- CaAl2As2 in R-3m: hybrid DFT (HSE06) theoretical minimum direct energy gap 1.595 eV